Simulation summary

Within PBEsol, monoclinic SnCdPb$_{2}$Se$_{2}$S$_{2}$ [No. 6] (+1.6% biaxial strain in (100), no Poisson relaxation) is found to have a strain energy of 4.771 meV atom⁻¹ and a mean in-plane normal stress in the tension-positive convention of 1.960 GPa.

Hf2Rh3 [I4/mmm] was studied in TASK, where its DOS within ~0.2 eV of E$_{F}$ equals 0.533 states/eV per atom.

C2H6Cl2SO [P21] was studied in rVV10 (remark: without LO-TO splitting), where its highest phonon wavenumber at q = 0 (without LO–TO splitting) equals 3091 cm⁻¹.

orthorhombic Sn$_{3}$Zn$_{6}$In$_{2}$Sr$_{4}$Ge$_{5}$ [No. 42] (+1.5% biaxial strain parallel to (001)) was studied in r²SCAN+rVV10, where its atomic volume equals 23.3 Å³/atom.

Within r2SCAN, orthorhombic Pd$_{3}$PtMg$_{2}$ [No. 65] is found to have an atomic volume of 15.4 Å³/atom.

monoclinic CuLa$_{4}$O$_{7}$ [No. 12] was studied in PBEsol, where its ΔH$_{f}$ equals -3.07 eV/atom.

monoclinic BaSbO$_{3}$ [No. 12] (+2.25% strain applied along the [001] axis) was studied in HSE06 (remark: doubtful), where its hole eff. mass (directional harmonic avg.) equals 0.611 m_e.

tetragonal ZnSe [No. 136] (+0.75% biaxial strain parallel to (100)) was studied in DD-RSH-CAM, where its computed band gap equals 2.86 eV. In the lab, unstrained ZnSe (phase not stated) shows a band gap of 2.7 eV (300 K, direct; zincblende and wurtzite not distinguished).